Calculated properties

When C on O's site in monoclinic ZrO2 (P21/c) (on the O site with 3 Zr neighbours at a mean 2.09 Å, net spin 0 μB at charge +6 and 1 μB at charge +5) is calculated with HISS (remark: it has rearranged away from the named sites; one charge is never the lowest (negative U); an unsure charge correction; such barriers missed their lab check, and real ones can be far lower), the Marcus capture barrier (electron capture at charge +6) is 0.04 eV.
We ran r²SCAN on substitutional Cu on the Ti site (Cu_Ti) in rutile O2Ti (spin magnetic moments of 1 and 0 μB in charge states -2 and -3, respectively) (remark: depends on the cell's size; the host also self-traps holes; such barriers missed their lab check, and real ones can be far lower) and found that its Marcus capture barrier (hole capture at charge -3) is 0.53 eV.
We ran HISS on substitutional Na on the Al site (Na_Al) in sapphire (Al2O3) (spin magnetic moments of 1 and 0 μB in charge states -1 and -2, respectively) (remark: the carrier changes its orbital on the way; such barriers missed their lab check, and real ones can be far lower) and found that its Marcus capture barrier (hole capture at charge -2) is 0.03 eV.
We ran HISS on an interstitial H atom paired with substitutional Mg on the Hf site (H_i–Mg_Hf) in ordered Hf0.5Zr0.5O2 (#7) (spin magnetic moments of 1 and 0 μB in charge states 0 and -1, respectively, metastable in charge state 0) (remark: one charge is never the lowest (negative U); the carrier changes its orbital on the way; the host also self-traps holes; such barriers missed their lab check, and real ones can be far lower) and found that its Marcus capture barrier (hole capture at charge -1) is 0.03 eV.
When substitutional Ge on the La site (Ge_La) in hexagonal La2O3 (spin magnetic moments of 0 and 1 μB in charge states +1 and 0, respectively) is calculated with r²SCAN (remark: one charge is never the lowest (negative U); the host also self-traps holes; from an extrapolated curve; such barriers missed their lab check, and real ones can be far lower), the Marcus capture barrier (hole capture at charge 0) is 0.36 eV.
We ran HISS on substitutional Br on the O site (Br_O) in monoclinic Ga2O3 (O sublattice position coordinated by 3 Ga atoms, mean separation 1.91 Å, total spin magnetization 1 μB (charge state +2), 0 μB (charge state +1)) (remark: one charge is never the lowest (negative U); the carrier changes its orbital on the way; the host also self-traps holes; such barriers missed their lab check, and real ones can be far lower) and found that its Marcus capture barrier (hole capture at charge +1) is 0.08 eV.
When Au on Si's site next to Ge on Si's site in diamond cubic Si (Fd-3m) (net spin 2 μB at charge +1 and 3 μB at charge 0) is calculated with HISS (remark: the spin is unsure; such barriers missed their lab check, and real ones can be far lower), the Marcus capture barrier (electron capture at charge +1) is 2.14 eV and the Marcus capture barrier (hole capture at charge 0) is 0.09 eV.
When substitutional Cd on the Ga site paired with substitutional Ca on the Ga site (Cd_Ga–Ca_Ga) in wurtzite GaN (spin magnetic moments of 0 and 1 μB in charge states 0 and -1, respectively) is calculated with HISS (remark: the spin is unsure; may be a broken-symmetry spin state; the carrier's state changes on the way, so the curve is extrapolated; such barriers missed their lab check, and real ones can be far lower), the Marcus capture barrier (electron capture at charge 0) is 2.34 eV.
When Co on Si's site in Si2N2O (Cmc21) (net spin 5 μB at charge 0 and 4 μB at charge -1) is calculated with DD-r2SCAN (remark: such barriers missed their lab check, and real ones can be far lower), the Marcus capture barrier (hole capture at charge -1) is 0.38 eV.
When a missing Si atom paired with substitutional As on the Si site (v_Si–As_Si) in 4H-CSi (#186) (both defects at cubic (k) sites of the Si sublattice, net magnetic moment 2 μB when the charge is -1 and 1 μB when it is -2) is calculated with HISS (remark: the spin is unsure; such barriers missed their lab check, and real ones can be far lower), the Marcus capture barrier (electron capture at charge -1) is 0.18 eV.
We ran HISS on substitutional Ru on the In site (Ru_In) in cubic In2O3 (In sublattice position coordinated by 6 O atoms, mean separation 2.18 Å, total spin magnetization 2 μB (charge state +1), 1 μB (charge state 0)) (remark: the carrier changes its orbital on the way; a real capture probably passes through an excited state; the host also self-traps holes; such barriers missed their lab check, and real ones can be far lower) and found that its Marcus capture barrier (hole capture at charge 0) is 1.09 eV.
When substitutional Ni on the In site (Ni_In) in zinc-blende InP (#216) (spin magnetic moments of 3 and 2 μB in charge states 0 and -1, respectively) is calculated with DD-r2SCAN (remark: such barriers missed their lab check, and real ones can be far lower), the Marcus capture barrier (electron capture at charge 0) is 1.30 eV and the Marcus capture barrier (hole capture at charge -1) is 0.05 eV.
When substitutional N on the O site (N_O) in polar orthorhombic HfO2 (#29) (O site, CN = 3 (Hf), d_avg = 2.10 Å, M = 1 μB (q = +2), 0 μB (q = +1), metastable at q = +2) is calculated with DD-r2SCAN (remark: such barriers missed their lab check, and real ones can be far lower), the Marcus capture barrier (electron capture at charge +2) is 2.09 eV and the Marcus capture barrier (hole capture at charge +1) is 0.04 eV.
We ran DD-r2SCAN on a missing N atom paired with a missing Al atom (v_N–v_Al) in wurtzite AlN (spin magnetic moments of 0 and 1 μB in charge states 0 and -1, respectively) (remark: a lower electronic state was found; other motions may carry the capture; such barriers missed their lab check, and real ones can be far lower) and found that its Marcus capture barrier (hole capture at charge -1) is 0.38 eV.
We ran HISS on substitutional Al on the Y site (Al_Y) in bixbyite O3Y2 (Y sublattice position coordinated by 6 O atoms, mean separation 2.28 Å, total spin magnetization 0 μB (charge state 0), 1 μB (charge state -1)) (remark: from an extrapolated curve; such barriers missed their lab check, and real ones can be far lower) and found that its Marcus capture barrier (electron capture at charge 0) is 0.14 eV.
We ran HISS on substitutional Au on the Zn site (Au_Zn) in zinc-blende SZn (spin magnetic moments of 1 and 0 μB in charge states 0 and -1, respectively) (remark: such barriers missed their lab check, and real ones can be far lower) and found that its Marcus capture barrier (hole capture at charge -1) is 0.54 eV.
We ran HISS on an O self-interstitial paired with an O self-interstitial (O_i–O_i) in GaInO4Zn (#10) (ordered cation arrangement, net magnetization 0 μB (q = 0), 1 μB (q = -1), local-minimum rather than ground-state structure for q = 0) (remark: a lower electronic state was found; it has rearranged away from the named sites; one charge is never the lowest (negative U); the pair isn't bound at some charges; one vibration describes it poorly; from an extrapolated curve; such barriers missed their lab check, and real ones can be far lower) and found that its Marcus capture barrier (electron capture at charge 0) is 0.59 eV and its Marcus capture barrier (hole capture at charge -1) is 0.10 eV.
We ran HISS on substitutional S on the O site (S_O) in rutile O2Sn (spin magnetic moments of 0 and 1 μB in charge states +6 and +5, respectively, metastable in charge state +5) (remark: it has rearranged away from the named sites; one charge is never the lowest (negative U); the same atoms are lower as another defect; an unsure charge correction; one vibration describes it poorly; from an extrapolated curve; such barriers missed their lab check, and real ones can be far lower) and found that its Marcus capture barrier (electron capture at charge +6) is 0.18 eV and its Marcus capture barrier (hole capture at charge +5) is 0.03 eV.
We ran HISS on substitutional Al on the Sc site (Al_Sc) in bixbyite O3Sc2 (Sc site, CN = 6 (O), d_avg = 2.12 Å, M = 1 μB (q = +1), 0 μB (q = 0), metastable at q = 0) (remark: from an extrapolated curve; such barriers missed their lab check, and real ones can be far lower) and found that its Marcus capture barrier (electron capture at charge +1) is 2.20 eV, its classical capture barrier from the configuration-coordinate curves (hole capture at charge 0) is 0.03 eV and its Marcus capture barrier (hole capture at charge 0) is 0.02 eV.
When an interstitial F atom (F_i) in α-quartz O2Si (spin magnetic moments of 0 and 1 μB in charge states +1 and 0, respectively, metastable in charge state 0) is calculated with HISS (remark: the same atoms are lower as another defect; a lower electronic state was found; such barriers missed their lab check, and real ones can be far lower), the Marcus capture barrier (electron capture at charge +1) is 0.58 eV, the classical capture barrier from the configuration-coordinate curves (hole capture at charge 0) is 0.28 eV and the Marcus capture barrier (hole capture at charge 0) is 0.34 eV.
We ran DD-r2SCAN on a missing N atom paired with substitutional C on the Si site (v_N–C_Si) in β-N4Si3 (N site, CN = 3 (Si), d_avg = 1.73 Å, M = 1 μB (q = 0), 0 μB (q = -1), metastable at q = -1) (remark: other motions may carry the capture; such barriers missed their lab check, and real ones can be far lower) and found that its Marcus capture barrier (electron capture at charge 0) is 0.11 eV.
We ran HISS on a lattice vacancy paired with a substitutional Be impurity (v_C–Be_C) in C (#227) (spin magnetic moments of 2 and 1 μB in charge states -2 and -3, respectively) (remark: an unsure charge correction; such barriers missed their lab check, and real ones can be far lower) and found that its Marcus capture barrier (electron capture at charge -2) is 0.21 eV.
We ran HISS on an interstitial H atom paired with substitutional N on the As site (H_i–N_As) in zinc-blende AsGa (#216) (spin magnetic moments of 0 and 1 μB in charge states +1 and 0, respectively) (remark: such barriers missed their lab check, and real ones can be far lower) and found that its Marcus capture barrier (electron capture at charge +1) is 0.00 eV, its classical capture barrier from the configuration-coordinate curves (hole capture at charge 0) is 0.37 eV and its Marcus capture barrier (hole capture at charge 0) is 0.32 eV.
When Ag on Si's site in zinc-blende SiGe (F-43m) (an ordered alloy, net spin 2 μB at charge -1 and 1 μB at charge -2) is calculated with HSE (remark: the spin is unsure; such barriers missed their lab check, and real ones can be far lower), the Marcus capture barrier (electron capture at charge -1) is 0.03 eV and the Marcus capture barrier (hole capture at charge -2) is 1.39 eV.